formula & symmetry & case & method & remark & result \\
\hline
H-terminated Ge(111) (one H per surface Ge atom) & - & etch step (*Ge)3GeH + Br2(g) → (*Ge)3GeBr + HBr(g) (Br2 replacing H), simulation box with 1.25 nm² in-plane area & r2SCAN+rVV10 & not checked against measurements & reaction energy from separated reactants to separated products -2.00 eV \\
hexagonal molybdenum disulfide & P63/mmc, hexagonal & 2H polytype, [0001] uniaxial tension, all other stress components zero & r2SCAN+rVV10 & not checked against measurements & nominal tensile strain at the stress maximum 11.3 % \\
InAlP2 & P-4m2 & Sn on P's site & r²SCAN & - & tin Bader net charge at a total defect charge of +2 -0.50 e; tin Bader net charge at a total defect charge of +1 -0.86 e; tin Bader net charge at a total defect charge of 0 -1.07 e; tin Bader net charge at a total defect charge of -1 -1.22 e \\
amorphous Ga-Zn oxide (Ga:Zn = 5:1) & - & O atom (bonded to 3 Ga at 1.85 to 1.89 Å), defect-free, quenched sample 3 & HSE06 on r2SCAN geometries & such values missed their lab check; a learned potential made the glass & C_Q(¹⁷O) 6.69 MHz \\
zinc-blende boron phosphide & F-43m, cubic & hydrogen atom occupying a phosphorus lattice site (HP), off-centre H configuration, q = +2, n_def = 1 × 10^20 cm^-3, phonon–electron scattering omitted & HSE06 (partly with r2SCAN force constants) + T-matrix and Boltzmann transport & the same calculation in r2SCAN missed its lab check on dopants that give free carriers; from a small supercell, whose images affect the defect strongly & average phonon-defect relaxation rate 1/τ at 1.5 THz, force-constant change only 0.40 ns⁻¹; average phonon-defect relaxation rate 1/τ at 2 THz, force-constant change only 1.4 ns⁻¹; average phonon-defect relaxation rate 1/τ at 3 THz, force-constant change only 16 ns⁻¹; average phonon-defect relaxation rate 1/τ at 4 THz, force-constant change only 110 ns⁻¹; average phonon-defect relaxation rate 1/τ at 6 THz, force-constant change only 200 ns⁻¹; average phonon-defect relaxation rate 1/τ at 8 THz, force-constant change only 200 ns⁻¹ \\
otherwise bare Si(001)-(2×1) strained +1.5% in plane & - & reaction SiH2Cl* → SiH2* + Cl* (decomposition of an adsorbed fragment; the group's Cl moves to a surface Si atom that is three or more bonds from its site, and its Si atom bonds to a surface Si atom that is two bonds from its site) at the two atoms of one dimer (Si-SiH2Cl and Si-Cl), slab model with a 2.44 nm² lateral cell & rev-vdW-DF2//r2SCAN+rVV10 & r2SCAN+rVV10 missed its lab check on barriers; a state with two lone dangling bonds may have a lower, spin-polarized form; the reference surface relaxed to a lower form & barrier height 0.58 eV; reverse barrier 0.89 eV \\
aluminum nitride & - & complex of a scandium atom occupying an aluminum lattice site and a germanium atom occupying an aluminum lattice site (ScAl–GeAl), charge 0, spin 1/2, about C1 symmetry, nucleus: N with 3 Al at 1.88 to 1.92 Å and 1 Ge at 1.93 Å, 1.93 Å from the atom with the most spin & r2SCAN on HSE06 geometries & this charge is never the stable one; in a test radical the isotropic part was over 25% off the all-electron value & isotropic hyperfine parameter A_iso of ¹⁴N 56.5 MHz; dipolar hyperfine coupling T of ¹⁴N (A∥ = A_iso + 2T) 4.88 MHz \\
antipolar orthorhombic (Pbca) Hf0.5Zr0.5O2 with Ba on 3.12% of the cation sites and compensating vacancies on 1.56% of the O sites & - & clamped to the polar phase's (111) plane at -3% biaxial strain, in its own lowest orientation, one quasi-random Zr16Hf15BaO63 cell & HSE06 on r2SCAN+rVV10 geometries & not checked against measurements & energy above the polar Pca2_1 film -32.8 meV per formula unit \\
reactant complex of the gas-phase reaction Ta(N(CH3)2)5 + SiH3OH → Ta(N(CH3)2)4(OSiH3) + HN(CH3)2 & - & singlet; second reactant: a molecular model of a lone silanol, in its smallest model; surface modeled: silica & ωB97X-D3(BJ) & - & separation of the hydrogen and nitrogen atoms between which the reaction forms a bond 2.57 Å; MBO of the H–N bond that forms in the reaction 0.00 \\
Nb adatom on free-standing O-doped 1H-MoSe2 monolayer (one upper-face Se replaced by O) & - & adsorption site on approach from below & r2SCAN+rVV10 & - & QB(Nb) 0.95 e; atomic moment of niobium by Hirshfeld analysis 2.76 μB; M_tot 5 μB; minimum Nb–Se distance 2.49 Å; minimum Nb–Mo distance 3.06 Å \\
diamond (carbon) & - & iridium substitutional (IrC), total magnetic moment 1 μB for q = 0 and 0 μB for q = -1 & HISS & such values missed their lab check & vertical photoluminescence energy for electron capture at charge 0 1.00 eV; vertical excitation energy from the defect level to the CBM, initial charge state -1 1.52 eV; vertical photoluminescence energy for hole capture at charge -1 4.50 eV; vertical hole photoionization energy of the defect in charge state 0 5.02 eV \\
one Y atom incorporated in the a-SiC:H network with 42% H & - & charge +1, Fermi level at the gap centre, ⟨lowest-energy site⟩ averaged over the simulation cells & r²SCAN & not checked against measurements; the glass is a bond-switching model & E_sol (ref. bulk Y) 0.44 eV; dissolution energy with respect to a free Y atom -3.67 eV \\
polar Pca2₁ ZrO2 containing In on 6.25% of cation sites together with compensating O-site vacancies on 1.56% of O sites & - & in-plane lattice fixed to the polar phase's (001) plane at 0% biaxial strain, most stable orientation of this phase, one Zr30In2O63 special quasirandom structure & r2SCAN+rVV10 & - & mean In charge state from Bader partitioning, positive for electron loss 2.00 e; mean Zr charge state from Bader partitioning, positive for electron loss 2.69 e; mean O charge state from Bader partitioning, positive for electron loss -1.34 e \\
antipolar orthorhombic Pbca ZrO2 with cation fractions of 6.25% scandium and 3.12% tungsten & - & zero stress, one Zr29Sc2WO64 special quasirandom structure (SQS) & r2SCAN+rVV10 & not checked against measurements & shortest edge length of the pseudo-cubic unit cell 5.020 Å; middle pseudocubic lattice parameter 5.075 Å; pseudocubic long-axis length 5.249 Å \\
bare Mo(110) slab & - & Ti atom (bonded to 4 Br, and to 4 Mo of the surface) of intact adsorbed TiBr4, 0.89 nm⁻² coverage & PBEsol ΔSCF on r2SCAN+rVV10 geometries & its lab check passed, but had no case like this; partly dissociated, with a bond stretched by over 18%; its calibration, in a metal, may not carry over; at best metastable, as a reacted form is lower; less sure for a transition metal in a compound & Ti 2p3/2 BE (vs. EF, one-point calibration to experiment) 453.96 eV \\
4H-silicon carbide & - & complex of a sulfur atom occupying a carbon lattice site and a boron atom occupying a carbon lattice site (SC–BC), lowest-energy configuration for each charge state & HSE06 & not checked against measurements & V_rel (q = 0) 14.9 Å^3; slope of the defect formation energy versus biaxial strain in the (001) plane (tensile positive) for charge state 0 -408 meV/%; dE_f/dε for uniaxial stress ∥ [100] (ε > 0 in tension, q = 0, min. over orientations) -166 meV/%; dE_f/dε for uniaxial stress ∥ [100] (ε > 0 in tension, q = 0, max. over orientations) -151 meV/% \\
TiSi2 & Cmcm & C49 structure, axes a < c < b, in tension along [100], other stresses relaxed & PBEsol & the same calculation in r2SCAN missed its lab check; in r2SCAN an instability sets in before the peak & theoretical tensile strength, taken at the first true-stress peak 22.1 GPa \\
Si–O bond cleavage in SiF3-OAl(OH)2(H2O) (aluminum silicate cluster model) by OH⁻ in aqueous solution & - & 3 extra explicit H2O, [etchant] = 1 M, associative pathway & ωB97M-V/C-PCM//B3LYP-D4 & this method missed its lab check; the change with temperature is unreliable; rough, as its top isn't a saddle; the metal has fewer neighbors than in many solids, so may react far more easily than its film; the metal may hold too few waters; forms with a further bridge, which can be much lower, were left out & log10(k_Eyring/s⁻¹) per bond at 80 °C with 1 mol/L etchant 8.0 \\
single O atom inserted into amorphous Ru50Zr50 & - & zero-point energy omitted, average of the model structures & RPBE on rescaled r2SCAN geometries & not checked against measurements; a most stable site has a host atom moved to another place, and a lower one may have been missed; for H in metallic glasses such barriers are mostly above the measured ones; a learned potential made the glass & diffusion activation energy ED 1.92 eV \\
aqueous conversion of [WF(OH)3(H2O)2] (distorted octahedral, triplet) to [WOF(OH)(H2O)3] (octahedral, singlet) & - & liquid water as the balancing species & r2SCAN-D4/SMD//B3LYP-D4 with no outer waters & not checked against measurements & standard Gibbs free energy change at 25 °C 56.9 kJ mol⁻¹ \\
cubic ruthenium aluminide & Pm-3m, cubic & vacancy-assisted iridium migration, Al-site species + V_Al pair, chemical-potential range cut off by elemental precipitation or spontaneous vacancies, stability against other compounds not imposed & RPBE on r2SCAN geometries & the same calculation in r2SCAN missed its lab check; an upper bound; the vacancy wasn't relaxed in its final electronic state; diffusion in real samples may be far faster & activation energy for diffusion including vacancy formation in the ruthenium-rich limit 5.03 eV; activation energy for diffusion including vacancy formation in the aluminum-rich limit 6.30 eV \\
anatase titanium dioxide & I41/amd, tetragonal & complex of an yttrium atom occupying a titanium lattice site and a fluorine atom occupying an oxygen lattice site (YTi–FO), charge +1, spin 1/2, about C2v symmetry, nucleus: F with 2 Ti at 2.16 to 2.18 Å and 1 Y at 2.22 Å, part of the defect, 4.55 Å from the atom with the most spin & r2SCAN on HSE06 geometries & a lower, rearranged state exists & integrated spin magnetization in the atom's Voronoi volume -0.001 electrons \\
stack of 6 WSe2 monolayers in AbA BcB CaC BcB CaC AbA order & - & bottom-up stacking notation, uppercase anions & optB86b-vdW & not checked against measurements & change in average atomic-site electrostatic potential from layer 1 to layer 2 (numbered from the bottom up) -41.1 mV; change in average atomic-site electrostatic potential from layer 2 to layer 3 (numbered from the bottom up) -48.9 mV; change in average atomic-site electrostatic potential from layer 3 to layer 4 (numbered from the bottom up) 47.6 mV; change in average atomic-site electrostatic potential from layer 4 to layer 5 (numbered from the bottom up) -49.7 mV; change in average atomic-site electrostatic potential from layer 5 to layer 6 (numbered from the bottom up) -58.5 mV \\
SiGe (F-43m) with a substitutional cadmium concentration of 1.5×10²¹ cm⁻³ (6.25% of the silicon sublattice) & - & chemically ordered alloy, periodic neutral impurities, r2SCAN lattice of the undoped host, spin-orbit coupling neglected & LAK on r2SCAN geometries & not checked against measurements; its carriers are neither clearly free nor bound; the valence band edge is ill-defined & calculated mean height above the valence band edge of the impurity band in the forbidden gap 0.16 eV; calculated onset of the in-gap impurity band (VBM set to zero) -0.13 eV; calculated high-energy edge of the impurity band in the forbidden gap, measured from the top of the valence band 0.57 eV; fractional occupancy f of the in-gap impurity band 40 %; Cd contribution to the impurity band in the band gap 14 %; contribution of the atoms neighboring Cd to the in-gap impurity band 36 % \\